[r2SCAN meta-GGA] Al1 In1 Mg1 O4 (11-20) in R3m, #160, 8.3 Å slab: specific surface energy = 1.40 J/m²
[vdW-DF2] CdZnSe2 in P3m1, (11-20) surface, 4.1 Å film: specific surface energy = 0.28 J/m²
[PET-OMAD-S (machine-learned potential)] Bi1 Ga1 Zr2 (0 1 0) in Amm2, #38, 7.8 Å slab: specific surface energy = 1.46 J/m²
[DFT-LDA] N1 Ti1 (1 1 0), 6.0 Å slab (remark: doubtful: it includes the strain energy of another functional's geometry): specific surface energy = 3.23 J/m²
[PET-OMat-S (machine-learned potential)] Cu1 Mg1 O3 Zn1 (11-20) in P3m1, #156, 4.8 Å slab: specific surface energy = 0.95 J/m²
[DFT (PBEsol)] hexagonal CdS (11-20), 8.3 Å slab: specific surface energy = 0.39 J/m²
[DFT (PBE)] GaInN2 in R-3m, (11-20) surface, 9.5 Å film: specific surface energy = 1.16 J/m²
[PET-MAD-S 1.6 (machine-learned potential)] B2 VMn (1 1 0), 8.0 Å slab: specific surface energy = 3.54 J/m²
[DFT (PBEsol)] ordered Ga0.25Al0.75As (11-20) in P-3m1, #164, 9.3 Å slab: specific surface energy = 0.72 J/m²
[DFT (PBE)] Ca1 Cu2 Sb2 Sr1 (11-20) in P-3m1, #164, 4.5 Å slab: specific surface energy = 0.73 J/m²
[PET-OMat-S+D3(BJ) (machine-learned potential)] Ni1 Ru1 Si2 (0 0 1) in P21, #4, 13.7 Å slab: specific surface energy = 2.59 J/m²
[PET-MAD-S 1.6 (machine-learned potential)] Ge2 N2 O1 (1 1 0) in Imm2, #44, 8.8 Å slab: specific surface energy = 1.75 J/m²